Calculated properties

At the HSE level, interstitial F in InGaZnO4 (P2/m) (Ga and Zn ordered in rows, charge 0, spin 1/2, about Cs symmetry, nucleus: In with 6 O at 2.16 to 2.25 Å, 5.15 Å from the atom with the most spin) shows a quadrupole coupling eQVzz/h of ¹¹⁵In of 207 MHz, a field-gradient asymmetry η of 0.49, a net spin on the atom (in its Voronoi cell) of -0.001 electrons and a net p spin on the atom (in its PAW sphere) of -0.001 electrons. According to HSE, a zinc substitutional on indium in c-In2O3 (charge +1, spin 1, on the In site with 6 O at a mean 2.19 Å, about C2 symmetry, nucleus: In with 6 O at 2.14 to 2.21 Å, 2.16 Å from the atom with the most spin, mean of 2 alike) (remark: a lower, rearranged state exists) has a quadrupole coupling eQVzz/h of ¹¹⁵In of -86.3 MHz, a field-gradient asymmetry η of 0.28, a net spin on the atom (in its Voronoi cell) of -0.010 electrons, a net s spin on the atom (in its PAW sphere) of -0.006 electrons, a net p spin on the atom (in its PAW sphere) of -0.008 electrons and a net d spin on the atom (in its PAW sphere) of -0.001 electrons.